DD-PBE0 on HSE06 geometries run on hexagonal boron nitride, Mg atom occupying a B lattice site neighboring N on the B site, at the measured lattice, charge +2, spin 1/2, about C1 symmetry, nucleus: B with 3 N at 1.43 to 1.46 Å, 1.43 Å from the atom with the most spin finished: a_iso(¹¹B) = -15.2 MHz, dipolar hyperfine coupling T of ¹¹B (A∥ = a_iso + 2T) = 5.40 MHz, CQ(¹¹B) = 3.69 MHz, net unpaired spin inside the atomic Voronoi polyhedron = 0.007 electrons
DFT-r2SCAN run on amorphous In-Ga-Zn oxide (In:Ga:Zn = 3:1:1), O atom (bonded to 1 In, 1 Ga and 2 Zn; 2.49 Å from the defect) at an O vacancy holding one H (charge +1; as H on metal; the missing O was bonded to 3 In; nearest metals In at 2.0 Å, In at 2.1 Å, In at 2.3 Å, Zn at 2.8 Å and Ga at 3.3 Å) (remark: such values missed their lab check; a learned potential made the glass; includes a lasting rearrangement of the glass) finished: ¹⁷O quadrupole coupling C_Q (eQV_zz/h) = 2.57 MHz, electric-field-gradient (EFG) asymmetry η = 0.45
RPBE run on H diffusion along the Σ11 (113)[1-10] symmetric tilt grain boundary in bcc Mo (remark: the same calculation in r2SCAN missed its lab check) finished: ΔE_seg (reference: most stable solute site in bulk Mo, negative = segregation favored) = -0.86 eV
harmonic transition-state theory on rev-vdW-DF2 run on loss of one H atom from adsorbed H2O to the Rh(211) surface, leaving OH* and H*, at an oxygen precoverage of 7.5 atoms per nm², 1.07 nm² cell (remark: this method missed its lab check on clean surfaces' barriers) finished: log₁₀ of the forward rate constant kf (s⁻¹) at 200 °C = 1.5, log₁₀ of the forward rate constant kf (s⁻¹) at 300 °C = 3.3, log₁₀ of the forward rate constant kf (s⁻¹) at 400 °C = 4.7, log10 of the backward rate constant in site⁻¹ s⁻¹ at 300 °C and unit coverages = 4.7, log₁₀ of the reaction probability per gas-surface collision at 300 °C, without blocking by the layer = -7.6
PBEsol on r²SCAN geometries run on Al3Ru2 (I4/mmm), Sn diffusion by exchange with a vacancy, starting from Sn on Ru's site and a vacancy of Ru, whose lowest pair has Sn moved to Al's site (remark: the same calculation in r2SCAN missed its lab check; an upper bound) finished: Q at fixed vacancy concentration = 3.01 eV
DFT-r2SCAN run on MgZnO2 (space group 26, Pmc2₁) with an Cl concentration of 6.6×10²⁰ cm⁻³ on O sites (1.56% of them), ordered alloy, periodic array of neutral dopants, site beside 2 Mg and 2 Zn, at the undoped r2SCAN lattice, site symmetry m, no spin-orbit coupling (remark: not checked against measurements; another form is close in energy, and other methods may prefer it) finished: change in energy with doping of the lowest level arising from valence band edge splitting = -0.054 eV, weight of the lowest split VBM level in the spectral function = 31 %, change in energy with doping of the next-to-lowest level arising from valence band edge splitting = 0.019 eV, spectral weight (SW) of the second lowest of the levels split from the top of the valence band = 60 %
RPBE on r²SCAN geometries run on Na_Zr substitutional defect in amorphous Ru50Zr50, mean over sites (remark: not checked against measurements; a learned potential made the glass; only 1 site gave a value) finished: E_sub (vs. bulk Na and bulk Zr) = 2.71 eV
BEEF-vdW on rev-vdW-DF2 geometries run on clean monoclinic ZrO2(-111), ordered monolayer of C6H6O (R-OH → RO* + H*, R = phenyl, H* on a surface anion), 4.51 molecules per nm², 2 per cell (remark: not checked against measurements) finished: reaction energy per molecule relative to the uncoated surface and gas-phase molecules (negative = favorable) = -1.11 eV
DFT-HSE06 run on Ge interstitial near the interface between HfO2/SiO2 and Si0.75Ge0.25(001) strained to Si, 1.4 Å into the amorphous SiO2 from interface 4, the lower (001) face of Si0.75Ge0.25 against SiO2, bonded to 3 O at charge +2, bonded to 1 H + 1 O + 2 Si at charge 0 (remark: one site in one model; one charge is only metastable; the defect moves or rebonds away from this site; not converged with the cell's size; its depth differs with its charge; this method missed its lab check) finished: (+1/0) charge transition level above the VBM of Si0.75Ge0.25 = -1.98 eV, trap level (+1/0) below EC of Si0.75Ge0.25 = 2.89 eV, thermodynamic transition level ε(+1/0) relative to the valence band maximum of amorphous HfO2 = 1.53 eV, energy from the +1/0 transition level up to the amorphous HfO2 CBM = 4.03 eV, thermodynamic transition level ε(+1/0) relative to the valence band maximum of amorphous SiO2 = 2.11 eV, energy from the +1/0 transition level up to the amorphous SiO2 CBM = 5.36 eV
rev-vdW-DF2 run on bare Ge(100), with buckled dimers (p(2×2)), band of the umbrella of CH3 bonded to N (mixed with the antisymmetric deformation of CH3 bonded to N; 8 modes per cell) at the reacting site after the step Hf(NMe2)4 → Hf(NMe2)3* + NMe2*, 1.3 nm² cell (remark: the product may have lower forms) finished: harmonic band position averaged over modes with intensities as weights = 1380 cm⁻¹
PBEsol on HSE06 geometries run on aluminum nitride (AlN), Sr atom occupying an Al lattice site, charge 0, spin 1/2, about Cs symmetry, nucleus: N with 3 Al at 1.90 to 1.93 Å and 1 Sr at 2.28 Å, with the most spin finished: a_iso(¹⁴N) = 15.6 MHz, nitrogen-14 anisotropic hyperfine parameter (A∥ − a)/2 = 25.6 MHz, CQ(¹⁴N) = 3.01 MHz, net unpaired spin inside the atomic Voronoi polyhedron = 0.539 electrons
a mean-field microkinetic model on rev-vdW-DF2 (worse than guessing on published processes) run on Ir(EtCp)(COD)/NH3 thermal ALD process for Ir on Ir(100), doses: 10 Pa for 2 s then 100 Pa for 10 s, with 5 s purges, cod: 1,5-cyclooctadiene (remark: this model missed its lab check; the model has no sink for the precursor's carbon, so any that stays limits growth; no sign that the precursor is stable; rests on which adsorbates are assumed to crowd each other; the precursor may go on decomposing, so the real window may end far lower; near this end, the cycles swing, perhaps falsely, and their mean is taken) finished: upper temperature limit of the ALD window (scanned from 50 to 400 °C) = 400 °C
DFT-r2SCAN run on In-Ga-O in the amorphous phase (In:Ga at. ratio 2:1), O atom (bonded to 3 In; 3.49 Å from the defect) at an O vacancy (charge 0; the missing O was bonded to 2 In and 1 Ga; nearest metals In at 1.9 Å, In at 2.1 Å, Ga at 2.2 Å, In at 3.6 Å and In at 3.6 Å) (remark: such values missed their lab check; a learned potential made the glass; it may ionize in a larger cell) finished: ¹⁷O quadrupole coupling C_Q (eQV_zz/h) = 5.94 MHz, electric-field-gradient (EFG) asymmetry η = 0.34
DFT-r2SCAN run on polar orthorhombic hafnia (Pca21), N atom occupying an O lattice site, on the O site with 4 Hf neighbours at a mean 2.18 Å, net spin 0 μB at charge +7 and 1 μB at charge +6 (remark: it has rearranged away from the named sites; one charge is never the lowest (negative U); an unsure charge correction; a lower structure may be missing) finished: ΔQ in the one-dimensional configuration coordinate diagram (+7/+6) = 7.28 amu^½ Å, maximum atomic displacement between charge states +7 and +6 = 0.80 Å
r²SCAN+rVV10//rev-vdW-DF2 run on Si3H8(ads) → SiH3SiHSiH3(ads) + H(ads) on Si-terminated IrSi(011), axes b < a < c, at an Cl precoverage of 8.9 nm⁻², 1.57 nm² cell (remark: not checked against measurements; the layer rearranges into a higher form than its reference, and a lower one may exist) finished: energy of reaction with all species adsorbed separately = -1.24 eV
rev-vdW-DF2 run on hydroxylated α-Al2O3(1-102) surface, 4.1 terminal OH groups and 4.1 bridging OH groups per nm², ordered monolayer of the aminosilane C12H29NSi (O-H* + R-SiMe2(NMe2) → O-SiMe2R* + HNMe2, R = octyl) (remark: this kind of calculation missed its lab check) finished: surface density that minimises the energy per molecule, of the two values 2.05 and 2.74 = 2.05 molecules/nm²
DD-r²SCAN run on monoclinic gallium(III) oxide, interstitial O, net spin 0 μB at charge 0 and 1 μB at charge -1, in a metastable form at charge 0 (remark: a lower electronic state was found; one charge is never the lowest (negative U); such values missed their lab check) finished: vertical optical ionization energy, electron to the conduction band, initial charge state -1 = 4.43 eV
DFT-HSE06 run on HfSiO4 (I41/amd), F on O's site next to a vacancy of O, charge -2, spin 1/2, about Cs symmetry, nucleus: F with 2 Hf at 2.06 to 2.23 Å, part of the defect, 4.36 Å from the atom with the most spin (remark: in a test radical the isotropic part was over 25% off the all-electron value) finished: a_iso(¹⁹F) = -33.7 MHz, anisotropic hf coupling A_aniso of ¹⁹F (A∥ = A_iso + 2A_aniso) = -3.25 MHz
HSE06 (relaxed in HSE06) run on oxygen vacancy in amorphous In–Sn–Zn–O (In:Sn:Zn = 1:1:1) (remark: a learned potential made the glass; not checked against measurements) finished: site-to-site standard deviation of the minimum single-hop vacancy migration barrier, q = +2 = 0.32 eV
r²SCAN molecular dynamics run on disilicon dinitride oxide (Si2N2O), Si primary knock-on atom (PKA), sinoite structure, axes c < b < a, bonded to 3 N and 1 O, 200-atom cell at 0 K, kicked about 3° off [001], 12° from pointing at a bonded neighbour, on a line that passes 0.2 Å from the Si atom 4.8 Å ahead (remark: this method missed its lab check in oxides; from the kinematics of one head-on collision with a free atom) finished: threshold Xe ion energy for any lasting displacement damage = 37.2 eV, electron beam energy threshold for any lasting displacement damage = 226 keV
ωB97M-V/SMD//B3LYP-D4 run on cleavage of the Si-H bond of Si(GeH3)3-H (a cluster model of SiGe) by F⁻ with NH4⁺ in aqueous solution, 3 further explicit waters, etchant at 1 mol/L, its parts already together, associative path (remark: this method missed its lab check; the change with temperature is unreliable) finished: free energy of activation ΔG_act (80 °C, max. rise from reactants or any prior minimum) = 114.1 kJ/mol, log10 of the reaction rate per bond in 1/s from the Eyring equation at 80 °C with the preassociated etchant complex at 1 M = -4.0
DFT-r2SCAN run on F on O's site in amorphous In-Zn oxide (In:Zn = 5:1), at an O site originally bonded to In at 2.04 Å, In at 2.11 Å, In at 2.15 Å (remark: a learned potential made the glass; not checked against measurements; one site in one model) finished: Fermi level, counted upwards from the conduction band minimum, at which the ion takes two electrons and parts into a neutral O vacancy and a distant ion (charge +1) = 1.15 eV
r²SCAN+rVV10 run on ZnO (wurtzite), Li content 16.7% and Ga content 16.7% of cation sites, stress-free, one quasi-random Zn32Li8Ga8O48 cell (remark: not checked against measurements) finished: lattice constant a = 3.203 Å, unit-cell parameter c = 5.126 Å
HSE06-D3(BJ)//r²SCAN+rVV10 run on five-coordinate site of GaF3(01-12), reaction Ga(OH)3* → Ga vacancy + Ga(OH)3(g) at a top Ga atom (originally bonded to 5 F), 2.01 nm² cell (remark: not checked against measurements) finished: energy to desorb the etch product = 5.18 eV
DFT-r2SCAN run on Re solute atom at the [1-10]-axis Σ3 symmetric tilt CSL boundary on the (111) plane of bcc W, one solute atom per 0.70 nm² (remark: only its sign was checked against measurements) finished: change in Griffith work of interfacial separation per solute atom (Rice-Wang, negative if embrittling), solute at the energetically preferred site on either fracture surface = 0.13 eV, work of separation with solute minus that without, per area (solute at the most stable site of either fracture surface) = 0.03 J/m^2
DFT-HSE06 run on substitutional In on an Hf site near the amorphous HfO2/amorphous InGaZn4O7 interface, 1.1 Å into the amorphous HfO2 from interface 2, at a site bonded to 6 O, Fermi level at the VBM of amorphous InGaZn4O7, against tetragonal In and hcp Hf (remark: one site in one model; not converged with the cell's size; a hybrid's energy for a metal is a doubtful reference; not checked against measurements) finished: formation energy for a defect charge of -1 = 8.85 eV
r²SCAN+rVV10 with HSE06 band edges + a hydrogenic model with r²SCAN's band mass run on ordered In0.75Al0.25As (P-43m), Cd atom occupying an Al lattice site, an ordered alloy, in the growth that favours it most, with chemical potentials relative to the elements of -0.17 eV for Cd and -1.1 eV for Al (remark: not checked against measurements) finished: formation energy at the VBM for charge state 0 = 0.82 eV
r²SCAN ΔSCF on HSE06 geometries run on pseudomorphic Al0.25Ga0.75As layer on a GaAs(001) substrate, Al atom (bonded to 1 Ga at 2.41 Å and 3 As at 2.46 Å; bonded to the added Ga; 3.5 Å into the Al0.25Ga0.75As from the interface) at Ga on As's site (charge -1; spin moment 1 μB; 4.9 Å into the Al0.25Ga0.75As from the interface) in a stack (remark: atoms' shifts narrowly missed their lab check; one small model of the interface; the alloy is an ordered stand-in; the mean of any spin-split line; not converged with the cell's size; the frozen core made Al's shifts 12% off in test molecules) finished: Al 2p binding energy shift with respect to the same atom without the defect = -1.05 eV
PW6B95-D3(BJ)//ωB97X-D3(BJ) run on the gas-phase ligand exchange NiCl2 + SiH(CH3)3 → NiHCl + SiCl(CH3)3 (remark: not checked against measurements) finished: heat of reaction ΔH at 298 K = 35.1 kJ/mol
r²SCAN ΔSCF on HSE06 geometries run on interface model of orthorhombic Hf0.5Zr0.5O2(100) on a-SiO2, O atom (bonded to 1 O at 1.45 Å, 1 Al at 1.98 Å and 1 Zr at 2.07 Å; bonded to the added Al; 1.6 Å into the orthorhombic Hf0.5Zr0.5O2 from the interface) at an O vacancy with 2 Al in place of Hf and Zr beside it (charge +2; 1.2 Å into the orthorhombic Hf0.5Zr0.5O2 from the interface) in a stack (remark: atoms' shifts narrowly missed their lab check; one small model of the interface; the alloy is an ordered stand-in; a final state kept from drawing electrons into an empty level) finished: O 1s binding energy shift with respect to the same atom without the defect = 3.43 eV
DFT-r2SCAN run on amorphous In-Ga-Zn oxide (In:Ga:Zn = 2:3:1), H atom (of a hydroxyl; nearest O at 0.978 and 1.95 Å; its O has In at 2.09 Å (which has 6 O), Ga at 2.15 Å (5 O), In at 2.29 Å (6 O)) at interstitial H (charge +1; as a hydroxyl; nearest metals Ga at 2.5 Å, In at 2.6 Å, Ga at 2.7 Å, In at 2.9 Å and Ga at 2.9 Å) (remark: such values missed their lab check, which had only other elements; a learned potential made the glass) finished: electric quadrupole coupling constant C_Q of the ²H nucleus = 0.253 MHz, electric-field-gradient (EFG) asymmetry η = 0.03
ωB97X-D3(BJ) run on product-side complex on the gas-phase ligand-exchange pathway from Mo(CH2CHCH2)4 + BH3 to MoH(CH2CHCH2)3 + BH2CH2CHCH2, singlet finished: S − ΣS(free reactants) at 298 K, 1 bar = -121.1 J/(mol K), internuclear distance R(Mo–B) of the additional bond between the two reactant fragments = 2.39 Å, MBO of the extra Mo–B bond between the two reactants = 0.46, internuclear distance R(Mo–H) of the additional bond between the two reactant fragments = 1.89 Å, MBO of the extra Mo–H bond between the two reactants = 0.33, Σq_Hirshfeld (atoms of reactant 1) = 0.18 e